Simulation summary

Ruddlesden-Popper-type Sr4Ti3O10 with lead substituting for 4 of the strontium atoms in 2 formula units, lowest-energy arrangement found, stress-free, in P1, axes from the undistorted RP structure with a ≤ b by PBEsol (remark: the same calculation in PBEsol on the r2SCAN+rVV10 structure missed its lab check) -> optical dielectric constant along the a axis 6.85, high-frequency dielectric constant along b 6.31, ε∞ (E ∥ c) 6.69
monoclinic HfO2, aluminum-on-hafnium substitution next to a sulfur-on-oxygen substitution, minimum-energy configuration at every charge state by r²SCAN (remark: its two charges lie on unlike sites or axes; not checked against measurements) -> ε(3+/1-) − Ev 1.58 eV, dε(+3/-1)/dP, referenced to the VBM 17 meV/GPa, pressure coefficient of the (+3/-1) transition level relative to the conduction band, as depth below the CBM -12 meV/GPa